Simulation summary

According to PBEsol, harmonic, WOs2Zn (Fm-3m) (element: Zn) has a lowest Γ-point optical phonon frequency (PBEsol, negative if imaginary) of 125 1/cm, a GGA-PBEsol frequency of the top Gamma-point phonon excluding the LO shift of 210 1/cm, a min ωph(q) over cell-doubling q (PBEsol, < 0 if imaginary) of 48 1/cm, a largest imaginary phonon frequency from PBEsol (shown as negative, 0 if none) of 0 1/cm, an upper edge of the PBEsol phonon spectrum of 237 1/cm and a ⟨ωph⟩ from PBEsol of 154 1/cm.

At the PBEsol, harmonic level, rhombohedral La2Rh3Zn (R-3m, #166) shows a lowest Γ-point optical phonon frequency (PBEsol, negative if imaginary) of 77 1/cm, a GGA-PBEsol frequency of the top Gamma-point phonon excluding the LO shift of 269 1/cm, a min ωph(q) over cell-doubling q (PBEsol, < 0 if imaginary) of 43 1/cm, a largest imaginary phonon frequency from PBEsol (shown as negative, 0 if none) of 0 1/cm, an upper edge of the PBEsol phonon spectrum of 269 1/cm and a ⟨ωph⟩ from PBEsol of 123 1/cm.

According to PBEsol, harmonic, CaAlSi (I41md) (element: Al) has a lowest Γ-point optical phonon frequency (PBEsol, negative if imaginary) of 118 1/cm, a GGA-PBEsol frequency of the top Gamma-point phonon excluding the LO shift of 434 1/cm, a min ωph(q) over cell-doubling q (PBEsol, < 0 if imaginary) of 32 1/cm, a largest imaginary phonon frequency from PBEsol (shown as negative, 0 if none) of 0 1/cm, an upper edge of the PBEsol phonon spectrum of 435 1/cm and a ⟨ωph⟩ from PBEsol of 217 1/cm.

At the PBEsol, harmonic level, D022-TiGa3 (element: Ga) shows a lowest Γ-point optical phonon frequency (PBEsol, negative if imaginary) of 113 1/cm, a GGA-PBEsol frequency of the top Gamma-point phonon excluding the LO shift of 276 1/cm, a min ωph(q) over cell-doubling q (PBEsol, < 0 if imaginary) of 81 1/cm, a largest imaginary phonon frequency from PBEsol (shown as negative, 0 if none) of 0 1/cm, an upper edge of the PBEsol phonon spectrum of 289 1/cm and a ⟨ωph⟩ from PBEsol of 172 1/cm.

At the harmonic phonons (PBEsol, with r²SCAN's Born charges) level, tetragonal MgSnS2 (I4_1/amd, #141) shows a lowest Γ-point optical phonon frequency (PBEsol, negative if imaginary) of 65 1/cm, a GGA-PBEsol frequency of the top Gamma-point phonon excluding the LO shift of 276 1/cm, a min ωph(q) over cell-doubling q (PBEsol, < 0 if imaginary) of 52 1/cm, a largest imaginary phonon frequency from PBEsol (shown as negative, 0 if none) of 0 1/cm, an upper edge of the PBEsol phonon spectrum of 376 1/cm and a ⟨ωph⟩ from PBEsol of 152 1/cm.

According to PBEsol, harmonic, tetragonal LiSmSiO4 (I-4, #82) has a lowest Γ-point optical phonon frequency (PBEsol, negative if imaginary) of 178 1/cm, a GGA-PBEsol frequency of the top Gamma-point phonon excluding the LO shift of 875 1/cm, a min ωph(q) over cell-doubling q (PBEsol, < 0 if imaginary) of 81 1/cm, a largest imaginary phonon frequency from PBEsol (shown as negative, 0 if none) of 0 1/cm, an upper edge of the PBEsol phonon spectrum of 977 1/cm and a ⟨ωph⟩ from PBEsol of 440 1/cm.

At the PBEsol, harmonic level, B2 ZrCu shows a lowest Γ-point optical phonon frequency (PBEsol, negative if imaginary) of 160 1/cm, a GGA-PBEsol frequency of the top Gamma-point phonon excluding the LO shift of 160 1/cm, a min ωph(q) over cell-doubling q (PBEsol, < 0 if imaginary) of -56 1/cm, a largest imaginary phonon frequency (PBEsol, given as negative, 0 if none) of -56 1/cm and an upper edge of the PBEsol phonon spectrum of 204 1/cm.

At the PBEsol, harmonic level, B2 ZrPd shows a lowest Γ-point optical phonon frequency (PBEsol, negative if imaginary) of 145 1/cm, a GGA-PBEsol frequency of the top Gamma-point phonon excluding the LO shift of 145 1/cm, a min ωph(q) over cell-doubling q (PBEsol, < 0 if imaginary) of -59 1/cm, a largest imaginary phonon frequency (PBEsol, given as negative, 0 if none) of -60 1/cm and an upper edge of the PBEsol phonon spectrum of 202 1/cm.